With r2SCAN with HSE06 band edges, we obtain for Al on GaSb(001) (remark: this method failed a lab check: a barrier's change between two contacts on one III–V crystal; this method failed a lab check: a barrier's change between two nitrides or other such compounds on Si or Ge) a φBn of 0.35 eV and a φBp of 0.18 eV. Measurements on Al on GaSb find a Schottky barrier for electrons of 0.6 eV (300 K, n-type; average where reported values spread).
With r2SCAN+rVV10 with HSE06 band edges, we obtain for fluorite-type SrF2(111) with an Ag(001) overlayer a φBn of 3.45 eV.
Calculations on amorphous Ta0.8Ti0.2O2.4 on Si with r2SCAN with hybrid band edges (remark: a learned potential made the glass; this method failed its lab check) yield a CBO (Ta0.8Ti0.2O2.4 minus Si) of 0.523 eV and a VBO (barrier for holes from Si into Ta0.8Ti0.2O2.4) of 3.80 eV.
With r2SCAN+rVV10 with HSE06 band edges, we obtain for cubic LuS(100) on orthorhombic GeAsSe(001) (remark: this method failed a lab check: a barrier's change between two metals on one substrate) a φBn of 0.52 eV and a φBp of 1.76 eV.
Calculations on SrO-terminated cubic perovskite-type SrTiO3(001) with a NiAl(110) overlayer with r2SCAN+rVV10 with HSE06 band edges yield a φBn of 0.26 eV.
With r2SCAN+rVV10 with HSE06 band edges, we obtain for rutile-type SnO2(101) with an Au(111) overlayer a φBn of 0.07 eV. In the lab, Au on SnO2 shows a Schottky barrier for electrons of 0.98 eV (298 K, photoresponse).
With r2SCAN+rVV10 with HSE06 band edges, we obtain for orthorhombic SrSn(111) on tetragonal BaSrTi2O6(100) [perovskite (110)] (remark: this method failed a lab check: a barrier's change between two metals on one substrate) a φBn of 0.07 eV and a φBp of 3.23 eV.
Calculations on the interface between Zr2Rh and AlSb(001) with r2SCAN with HSE06 band edges (remark: this method failed its lab check) yield a φBn of 0.81 eV and a φBp of 0.76 eV.
With r2SCAN+rVV10 with HSE06 band edges, we obtain for Fm-3m TbTe(100) on P21/c La2SiO5(010) (remark: this method failed a lab check: a barrier's change between two metals on one substrate; 4f levels left out) a φBn of 1.04 eV and a φBp of 5.20 eV.
Calculations on Pm-3m ZrRh3(100) on Pm-3m BaZrO3(100) with r2SCAN+rVV10 with HSE06 band edges (remark: this method failed a lab check: a barrier's change between two metals on one substrate) yield a φBn of 0.77 eV and a φBp of 3.91 eV.
With r2SCAN+rVV10 with HSE06 band edges, we obtain for Pnma Cr3C2(001) on Fm-3m LaP(100) (remark: this method failed a lab check: a barrier's change between two metals on one substrate) a φBn of -0.47 eV and a φBp of 0.54 eV.
With r2SCAN meta-GGA, we obtain for Si(111)/Y3Si5(0001) heterointerface with Bi atoms occupying Si sites (at a coverage of 1.3 × 10¹⁴ atoms cm⁻²) (remark: the Fermi level reaches a band edge; a lone dopant may differ; an idealized interface; this method failed its lab check) an n-type SBH of 0.03 eV and a φB,p of 0.75 eV.
With r2SCAN+rVV10 with HSE06 band edges, we obtain for rock salt-type SrO(001) with an Ag(001) overlayer a φBn of 2.35 eV.
With r2SCAN+rVV10 with HSE06 band edges, we obtain for hexagonal Nb3Te4(10-10) on cubic K2Pt(110) (remark: this method failed a lab check: a barrier's change between two metals on one substrate) a φBn of 0.50 eV and a φBp of 1.32 eV.
With r2SCAN with HSE06 band edges, we obtain for the interface between WSi2 and F-terminated diamond(110) (remark: this method failed its lab check) a φBn of 1.51 eV and a φBp of 3.78 eV.
Calculations on Fm-3m LaSb(100) on Pbam Ca2SnO4(101) with r2SCAN+rVV10 with HSE06 band edges (remark: this method failed a lab check: a barrier's change between two metals on one substrate) yield a φBn of 0.82 eV and a φBp of 3.66 eV.